As measured, ZnS (F-43m) has a = 5.42 Å (zinc blende, 300 K) and a density of 4.102 g/cm³ (sphalerite, 293 K). GGA-PBEsol predicts that zinc-blende ZnS (space group F-43m) has a length of lattice vector a of 5.359 Å, a density ρ of 4.206 g/cc and a mean nearest-neighbour (NN) spacing of 2.320 Å.
PBE+U gives triclinic Cs4CaCo3F12 (space group P1) a largest local magnetic moment (spin contribution) of 2.790 μB.
MACE-MPA-0 (machine-learned potential) predicts that orthorhombic Mn2FeNi9 (space group Cmmm) has a lowest optical-branch frequency at the BZ center (negative for an imaginary mode) of 112.5 cm-1.
TPSS gives cubic KLaHfNbO6 (space group F-43m) (4.5 GPa) a DOS within ~0.2 eV of EF of 0.236 states/eV per atom.
PET-OMAD-S (machine-learned potential) gives orthorhombic Ga4Al2P5As (space group Pmm2) (-0.5% [010] uniaxial strain) a mean atomic volume of 20.6 A^3/atom.
r²SCAN gives cubic SnP a bulk modulus of 82 GPa.
GGA-PBEsol gives CsRbIn2Cl6 (space group F-43m) a calculated minimum vertical band gap of 1.767 eV.
GGA-PBE gives anatase-type ZrO2 (space group I41/amd) an energy difference ΔE with respect to the fluorite structure of -61.22 meV atom⁻¹.
DFT-LDA predicts that tetragonal CsSnIBr2 (space group P4/mmm) has a mean atomic volume of 39.7 A^3/atom.
PET-OMat-S (machine-learned potential) gives Ti2Ru4NiAl3 (space group P4mm) a lowest optical-branch frequency at the BZ center (negative for an imaginary mode) of 69.93 cm-1.
DFT-LDA predicts that SnZnO2 (space group P4mm) (remark: doubtful: it includes the strain energy of another functional's geometry) has a ΔHf of -1.43 eV atom⁻¹.
GW (G0W0 from PBE) predicts that tetragonal ZrGeO4 (space group I-4m2) ((110)-plane biaxial strain: +3%) has a calculated Eg of 4.50 eV.